r2SCAN+D3(BJ) predicts that Tl3Al2GaSe4Te2 (space group Cm, No. 8) has a calculated band gap of 0.2 eV.

HSE06 predicts that a Pt2Sn3(11-20) slab (space group R-3c, No. 167) (10.2 Å film) has a calculated band gap of 0.0 eV.